Q: What does r2SCAN meta-GGA give for a neutral sulfur-site vacancy (next to 1 Sn and 2 Zr) in Mo1 S8 Sn1 Zr2 (#12) (calculated in a cell of 24 atoms)?
A: The average outward breathing displacement of the defect's nearest neighbours is 0.136 Å and the maximum displacement of a host atom from its unrelaxed position is 0.383 Å.

Task: estimate the r2SCAN meta-GGA result for the (100) surface of CuTa2O6 (P-1) (3.6 Å film) (remark: not the ground state).
Answer: magnetic moment 0.11 μB/atom

Task: estimate the DFT (PBEsol) result for a neutral aluminum-site vacancy (next to 4 Ag, 6 Al and 2 Cu) in Ag3 Al5 Cu2 (#8) (30-atom supercell, referenced to the pure elements) (remark: doubtful).
Answer: E_form 0.36 eV

Task: estimate the HSE06 hybrid DFT result for a neutral gallium-site vacancy in C2 Ga1 Ta3 (#194) (calculated in a cell of 48 atoms).
Answer: DOS within ~0.4 eV of E_F 0.259 states/eV per atom

Q: What does r²SCAN+rVV10 give for the (100) Ag2 B1 Ga1 O4 surface (#82) (7.3-Å-thick slab)?
A: The E_vac − E_VBM is 5.78 eV.

Task: estimate the r²SCAN+SOC result for the (11-20) Ag1 Mg1 Sc4 Zn2 surface (#166) (11.9-Å-thick slab).
Answer: WF 3.87 eV

Q: What does r2SCAN meta-GGA give for the (11-20) Cu3 Ni1 surface (#187) (7.5-Å-thick slab)?
A: The DOS within ~0.2 eV of E_F is 0.497 states/eV per atom, the near-E_F spin polarization is -17.35 % and the largest single-site spin moment (m_max) is 0.653 μB.

Q: What does DFT (PBEsol) give for the (010) Ag1 Cr1 Se3 Sn1 surface (#63) (14.4-Å-thick slab)?
A: The WF is 4.52 eV.

Q: What does r2SCAN meta-GGA give for a neutral rhenium-site vacancy in a sheet of F2 O1 Re1 (calculated in a cell of 32 atoms) (remark: doubtful)?
A: The WF is 7.21 eV.

Q: What does r²SCAN+D3(BJ)-ATM give for neutral antisite indium on the iridium sublattice (4-fold site) in In2 Ir2 Sr1 (#129) (30-atom supercell, referenced to the pure elements)?
A: The E_form is 0.09 eV.

Q: What does DFT (PBEsol) give for a cadmium dopant on a hafnium site (14-fold site) in Al1 Hf3 N1 (#63) (substituted fraction x = 1/18)?
A: The substitution energy is 2.57 eV.

Q: What does r²SCAN+rVV10 give for Ga12 Lu4 Ni1 (#229) (remark: doubtful)?
A: The DOS within ~0.4 eV of E_F is 0.208 states/eV per atom.

Q: What does EAM (force field) give for Co1 Cu3 (#187)?
A: The bulk modulus B_0 is 139 GPa.

Q: What does HISS give for the (100) surface of SrAg2GeSi (I4mm) (6.6 Å film)?
A: The calculated E_g is 0.00 eV.

Q: What does SevenNet-0 (machine-learned potential) give for Fe1 Mg2 O6 Ta1 (#146) (remark: not the ground state)?
A: The Hill-averaged shear modulus G_H is 71.02 GPa, the Young's modulus E in the Hill approximation is 184.7 GPa, the C11 is 263.3 GPa, the C12 is 117.0 GPa, the C13 is 96.48 GPa and the C33 is 244.3 GPa.

Task: estimate the DFT-LDA result for a lead dopant on a tantalum site in B6 Nb1 Ta2 (#162) (substituted fraction x = 1/6) (remark: doubtful: it includes the strain energy of another functional's geometry).
Answer: substitution energy 8.15 eV